Computed values

DFT-PBEsol predicts that Co2ZrSb2 in I4/mmm has a frequency of the lowest Γ-point optical mode (negative values denote imaginary frequencies) of 76.16 cm^-1.

HSE06+D3(BJ) gives As2SO in P-1 (remark: doubtful: it includes the strain energy of another functional's geometry) an E_f of -0.3 eV/atom.

DFT-PBEsol predicts that PtMg2Ba in R3m has a ρ_0λ averaged over transport directions of 17.71 10⁻¹⁶ Ω m², a ρλ figure of merit for basal-plane transport of 15.38 10⁻¹⁶ Ω m², a ρλ figure of merit for c-axis transport of 25.45 10⁻¹⁶ Ω m², an isotropic Poisson ratio (VRH) of 0.361, a speed of sound (longitudinal, polycrystalline) of 3.058 km s⁻¹ and a S-wave velocity of the polycrystalline material of 1.427 km s⁻¹.

DFT (LDA) predicts that strontium carbonate (SrCO3) in R3m (+1% uniaxial deformation along [1-100]) has an average ε_∞ of 2.898 and a n_∞ (orientational average) of 1.702. Experimentally, unstrained SrCO3 (Pnma) has a refractive index of 1.61 (at 589 nm).

DFT-r2SCAN gives ottemannite (tin sesquisulfide) in Pnma (+1% uniaxial deformation along [010]) a frequency of the lowest Γ-point optical mode (negative values denote imaginary frequencies) of 27.54 cm^-1.

DFT-r2SCAN gives GaSc3O in Pm-3m an average volume per atom of 16 Å3/atom.

DFT-PBEsol predicts that Co5AlTa2 in C222 (+2.4% uniaxial deformation along [100]) has a frequency of the lowest Γ-point optical mode (negative values denote imaginary frequencies) of 84.45 cm^-1.

DFT-PBEsol predicts that ScGaO3 in R3c has an E_f of -2.7 eV/atom.

r2SCAN+SOC predicts that CaCd2Ga2N4 in Cm has an E_f of -0.3 eV/atom.

GAM gives Ga2AlNAs2 in Imm2 an average volume per atom of 19 Å3/atom.

SevenNet-l3i5 (machine-learned potential) gives RuHf2 in P4/mmm (at the lattice parameters of Ta2Ru) a frequency of the lowest Γ-point optical mode (negative values denote imaginary frequencies) of 51.73 cm^-1.

DFT-PBEsol predicts that WSi5C6 in C222 has a frequency of the lowest Γ-point optical mode (negative values denote imaginary frequencies) of 151.8 cm^-1.